vdW-DF gives Sr2ZrTiO6 (Fm-3m, no. 225) a ΔHf of -3.5 eV per atom.
PBEsol gives IrRhCo2 (Cm, no. 8) a ΔHf of 0.1 eV per atom.